SrO(100)/Ba4Sb2O(001) interface, coincidence cell 2
functional: r²SCAN+rVV10
W_sep: 0.497 J/m²
d_min (film–substrate): 2.62 Å
interface dipole potential: -1.33 eV

V8N(110)/AgAlSe2(101) interface
functional: r²SCAN+rVV10
remark: this method failed a lab check: work of separation
W_sep: 2.66 J/m²

IrSi(010)/CaCd2P2(10-11) interface
functional: r²SCAN+rVV10
remark: this method failed a lab check: work of separation
W_sep: 1.44 J/m²

NaBiO3(0001)/tetragonal BaTiO3(100) interface
functional: r²SCAN+rVV10
W_sep: 0.702 J/m²
d_min (film–substrate): 2.14 Å
interface dipole potential: -2.13 eV

R-3m B6O(0001) on Fd-3m Si(100), fit 2
functional: r²SCAN+rVV10
W_sep: 3.31 J/m²
d_min (film–substrate): 2.00 Å
interface dipole potential: 0.302 eV

cubic ZnS(110)/ZnAl2Se4(100) interface
functional: r²SCAN+rVV10
W_sep: 0.220 J/m²
d_min (film–substrate): 2.39 Å
interface dipole potential: -0.589 eV

SnO2(110)/LuVO4(100) interface
functional: r²SCAN+rVV10
W_sep: 1.34 J/m²
d_min (film–substrate): 1.80 Å
interface dipole potential: 0.783 eV

Ti3InN(100)/rhombohedral CuAlO2(01-12) interface
functional: r²SCAN+rVV10
remark: this method failed a lab check: work of separation
W_sep: 2.03 J/m²